DFT results

- SrCaAuSb (F-43m, #216), using the SrCaAuBi cell parameters: PBE0 computed band gap 1.20 eV
- NbTi2 (Fd-3m, #227), using the NbV2 cell parameters: r2SCAN meta-GGA computed band gap 0.00 eV [measured: unstrained NbTi2 (phase not stated): band gap 0 eV (a metal, no gap)]